[PBEsol+D3] InGa2AlO6 [R-3], (11-20) surface, 10.3 Å film: valence band maximum below the vacuum level = 7.3 eV
[GGA-PBEsol] BaPdO3 [P6_3mc], (10-10) slab, 19.6 Å thin film: valence band maximum below the vacuum level = 3.9 eV
[HSE03] Cs5CuSb2 [R-3m], (11-20) surface, 12.7 Å film: valence band maximum below the vacuum level = 2.1 eV
[r2SCAN+D4] Ga6Te4SeS, neutral tellurium vacancy (V_Te) (site 4 of 4) in a sheet, 60 atoms per supercell (remark: doubtful): valence band maximum below the vacuum level = 5.6 eV
[LAK] Pb3S2Se [P2_1/m], (100) slab, 14.6 Å thin film: valence band maximum below the vacuum level = 4.9 eV
[rVV10] NbCoTe2 [P3m1], 2D sheet, 1 ML (remark: doubtful): valence band maximum below the vacuum level = 4.9 eV
[HSE06 hybrid DFT] SrYSe2F [P4/nmm], (100) slab, 8.1 Å thin film: valence band maximum below the vacuum level = 5.2 eV
[PBEsol+D3] RbMgAgTe2, (100) film, about 9 Å thick, with Se for the outermost Te: valence band maximum below the vacuum level = 4.1 eV
[HSE12s] LuVO4, film with its surfaces parallel to the (001) planes, thickness: approx. 8 Å, indexing: ordered cell, substitution: S for outermost O: valence band maximum below the vacuum level = 7.3 eV
[sX-LDA] CaBiO2Cl [P21/m], (110) surface, 10.2 Å film: valence band maximum below the vacuum level = 7.0 eV
[HISS] CsZnInP2 [C2/m], (010) surface, 6.2 Å film: valence band maximum below the vacuum level = 4.1 eV
[TM] Hf2ZrS4Se2, 2D sheet: valence band maximum below the vacuum level = 6.2 eV
[HSE06+D3] InSbSTe2 [Pm], 2D sheet, 2 layers thick (remark: doubtful): valence band maximum below the vacuum level = 5.7 eV
[rev-vdW-DF2] Na2CN2 [C2/m], (100) surface, 11.8 Å film: valence band maximum below the vacuum level = 4.1 eV
[r2SCAN meta-GGA] β-TeO3, (10-10) slab, 4.3 Å thin film (remark: doubtful: the cells may differ in a second way, such as a distortion that only some of them made, so their differences needn't come from the stated change): valence band maximum below the vacuum level = 9.3 eV
[HSE06 hybrid DFT] Rh2WO6 [P42/mnm], (001) surface, 18.0 Å film (remark: doubtful: this k-mesh is coarse for a metal): valence band maximum below the vacuum level = 4.4 eV